compound; space group; case; measured; method; work function [eV]
(112) Co₂Ni₃Be₄Si₂ surface; Immm; -; -; DFT (r2SCAN); 4.8
alpha-Ti; P63/mmc; (10-13) surface; Ti (P63/mmc): work function 4.2 eV (photoelectric emission); DFT (r2SCAN); 3.5
(102) LaPdGa₆ surface; P4/mmm; -; -; DFT (r2SCAN); 4.3
(0001) Zn₂Ti₃Nb₂N₄ surface; R-3m; -; -; DFT (r2SCAN); 4.3